{"formula": "Pt2S2SeTe", "sg": "Pm", "xc": "PBE+D3(BJ)", "DOS near EF (about ±0.4 eV) [states/eV per atom]": 0.272}
{"formula": "ε-Fe2N-type tungsten hemicarbide", "xc": "MS2", "DOS near EF (about ±0.4 eV) [states/eV per atom]": 0.548}
{"formula": "NaAu2", "sg": "I41/amd", "case": "neutral Au-on-Na antisite, under -0.5% of biaxial strain in the (001) plane, 24-atom cell", "xc": "PBE+D4", "DOS near EF (about ±0.4 eV) [states/eV per atom]": 0.264}
{"formula": "γ-CuTi-type AgTi", "xc": "DFT-PBE", "DOS near EF (about ±0.4 eV) [states/eV per atom]": 0.589}
{"formula": "Sn", "sg": "P63/mmc", "xc": "revTPSS", "DOS near EF (about ±0.4 eV) [states/eV per atom]": 0.088}
{"formula": "FeWCoNi", "sg": "Cmme", "xc": "LAK", "DOS near EF (about ±0.4 eV) [states/eV per atom]": 0.536, "DOS spin polarization near EF [%]": -30.40, "maximum local spin moment [μB]": 2.589}
{"formula": "Al3Ir2Co", "sg": "P-3m1", "xc": "SCAN", "remark": "doubtful", "DOS near EF (about ±0.4 eV) [states/eV per atom]": 0.306}
{"formula": "niobium(IV) carbide", "sg": "I4/mmm", "case": "v_{C}^×, under +1.6% of biaxial strain in the (001) plane, 32-atom cell", "xc": "DFT-PBE", "DOS near EF (about ±0.4 eV) [states/eV per atom]": 0.387}
{"formula": "Ta2ZrC3", "sg": "Pmmm", "case": "v_{C}^× (site 4 of 4), 24-atom cell", "xc": "DFT-PBE", "DOS near EF (about ±0.4 eV) [states/eV per atom]": 0.268}
{"formula": "Pt3Cu2Ca", "sg": "Cmmm", "xc": "MS2", "DOS near EF (about ±0.4 eV) [states/eV per atom]": 0.607}
{"formula": "WSiC2", "sg": "P63mc", "case": "v_{C}^× (next to 1 Si and 3 W), 32-atom cell", "xc": "SCAN", "DOS near EF (about ±0.4 eV) [states/eV per atom]": 0.377}
{"formula": "Sn6CuAu5", "sg": "P-3m1", "case": "v_{Au}^× (site 2 of 3), 36-atom cell", "xc": "RPBE", "DOS near EF (about ±0.4 eV) [states/eV per atom]": 0.339}
{"formula": "AlTi5", "sg": "P-62m", "xc": "DFT-PBEsol", "DOS near EF (about ±0.4 eV) [states/eV per atom]": 1.082}
{"formula": "Nb2Ti3C2N3", "sg": "R3m", "case": "W_{Nb} (next to 3 C and 3 N), 25% W", "xc": "DFT-PBE", "DOS near EF (about ±0.4 eV) [states/eV per atom]": 0.393}
{"formula": "MgAu2PbSn2", "sg": "R3m", "case": "Bi substituting for Pb, 1 in 4", "xc": "DFT-PBEsol", "DOS near EF (about ±0.4 eV) [states/eV per atom]": 0.380}
{"formula": "C15 Zn2Zr", "case": "Zn_{Zr}^×, 24-atom cell", "xc": "DFT (LDA)", "DOS near EF (about ±0.4 eV) [states/eV per atom]": 0.776}